Calculated properties

Calculations on monoclinic VNi$_5$ (C2/m) with r2SCAN+rVV10 yield an E$_{form}$ of -0.13 eV per atom.